First-principles data

Q: What does HSE06 on r²SCAN geometries give for a Zn atom (bonded to 3 O; to 4 O without the defect; 3.16 Å from the defect) at an O vacancy holding two H (charge 0; as two H on metals; the missing O was bonded to 4 Zn; nearest metals Zn at 1.7 Å, Zn at 2.0 Å, Zn at 2.5 Å, Zn at 3.1 Å and Zn at 3.4 Å) in amorphous InZnO_x (In/Zn = 1/3) (remark: such values missed their lab check; a learned potential made the glass; includes a lasting rearrangement of the glass)?
A: The quadrupole coupling C_Q of ⁶⁷Zn is 53.4 MHz.

Q: What does r2SCAN give for a Zn atom (bonded to 5 O; 3.27 Å from the defect) at an O vacancy with one H 3.1 Å away (charge -1; as H on metal; the missing O was bonded to 2 Ga and 1 Zn; the metals nearest to the vacant site are In at 1.8 Å, Zn at 2.1 Å, Ga at 2.7 Å, In at 3.0 Å and Ga at 3.1 Å) in non-crystalline In–Ga–Zn oxide with [In]:[Ga]:[Zn] = 1:1:2 (remark: such values missed their lab check; a learned potential made the glass; it may ionize in a larger cell; metals trap two of the electrons, and in HSE06 such forms are almost never as stable as charge +1)?
A: The quadrupole coupling C_Q of ⁶⁷Zn is -22.5 MHz and the field-gradient asymmetry η is 0.40.

Q: What does HSE06 on r²SCAN geometries give for a Zn atom (neighbours O at 1.96, 2.00 and 2.03 Å; H at 1.64 Å; nearest metal Zn at 2.92 Å; 1.64 Å from the defect) at two interstitial H from a split H2 (charge 0; as one H on metal and a hydroxyl; the metals nearest to either H are Zn at 1.6 Å, Zn at 1.7 Å, In at 2.6 Å, Zn at 2.6 Å and In at 2.6 Å) in amorphous In-Zn oxide (In:Zn = 2:1) (remark: such values missed their lab check; a learned potential made the glass)?
A: The quadrupole coupling C_Q of ⁶⁷Zn is -16.4 MHz and the field-gradient asymmetry η is 0.38.

Task: estimate the HSE06 on r²SCAN geometries result for a Zn atom (bonded to 4 O; 2.47 Å from the defect) at interstitial H (charge -1; as a hydroxyl; nearest metals Zn at 2.5 Å, In at 2.7 Å, Zn at 2.7 Å, Zn at 2.8 Å and In at 3.1 Å) in non-crystalline In–Ga–Zn oxide with [In]:[Ga]:[Zn] = 2:1:3 (remark: such values missed their lab check; a learned potential made the glass; metals trap two of the electrons, and in HSE06 such forms are almost never as stable as charge +1; includes a lasting rearrangement of the glass).
Answer: quadrupole coupling C_Q of ⁶⁷Zn -32.3 MHz